* elementary step CO2* → CO* + O* on O-covered Ir(211) with 5.5 preadsorbed O atoms per nm², slab cell with a surface area of 1.09 nm²: harmonic transition-state theory on RPBE//rev-vdW-DF2 log10 of the reverse rate constant in s⁻¹ at 300 °C, per site at unit coverages 0.3, log10 of the reactive sticking coefficient at 300 °C, neglecting site blocking by the layer -16.5
* NH2* decomposition into NH* and H* on ruthenium (10-15) precovered with 8.9 NH nm⁻², slab cell with a surface area of 1.35 nm²: harmonic transition-state theory on optB88-vdW//rev-vdW-DF2 (remark: the same calculation in rev-vdW-DF2 missed its lab check on clean surfaces' barriers; the layer rearranges into a higher form than its reference, and a lower one may exist) log10 of the reverse rate constant in s⁻¹ at 300 °C, per site at unit coverages 4.3
* reaction MoCp(CO)(NO)* → MoCp(NO)* + CO* on Mo(111): harmonic transition-state theory on rev-vdW-DF2 (remark: this method missed its lab check on barriers; further bonds break past the saddle) log10 of the reverse rate constant in s⁻¹ at 300 °C, per site at unit coverages 12.6
* hfac ligand transfer from BH2OC(CF3)(CHC(CF3)(O))* to the Rh(100) surface to give BH2*, hfac: hexafluoroacetylacetonate: harmonic transition-state theory on rev-vdW-DF2 (remark: this method missed its lab check on barriers) log10 of the reverse rate constant in s⁻¹ at 300 °C, per site at unit coverages 1.5, log10 of the reaction probability per incident gas molecule at 300 °C 0.0